Compound, System, Theory, Remark, Change in the electrostatic potential step (vacuum above minus below) [mV], Switchable 2D polarization (half the magnitude of the change in the vertical dipole per area) [pC/m]
"α-In2Se3-prototype In2S3 bilayer (top layer fourfold side up, bottom layer fourfold side down) sliding from AbBcA BaCcB to AbBcA CbAaC", "under -2% biaxial strain, stacking listed bottom to top, anions in uppercase", HSE06-D3(BJ) on r²SCAN+rVV10 geometries, "not checked against measurements; a layer's own planes slip at some shifts, so it may keep its form only by symmetry", 6.7, 0.030